Calculated properties

Task: estimate the DFT (r2SCAN) result for TlZrB [P-6m2].
Answer: shear modulus of elasticity 60 GPa and E-modulus 152 GPa

Task: estimate the hybrid DFT (HSE06) result for ordered RbIn0.5Al0.5H2 [Pmma].
Answer: calculated minimum vertical gap between the valence and conduction bands 1.35 eV

Q: What does hybrid DFT (HSE06) give for BiSbCl6 [P21]?
A: The calculated VBM–CBM gap is 4.18 eV.

Task: estimate the hybrid DFT (HSE06) result for Ba2NaSb [Fm-3m].
Answer: calculated VBM–CBM gap 0.00 eV